{"formula": "low-density a-InGaZnO₄ (ρ = 5.53 g/cm³)", "case": "In atom (bonded to 6 O at 2.05 to 2.37 Å), defect-free, melt-quenched sample 7", "xc": "HSE06 on r2SCAN geometries", "remark": "such values missed their lab check, which had only other elements; a learned potential made the glass", "indium-115 quadrupolar coupling C_Q [MHz]": 256}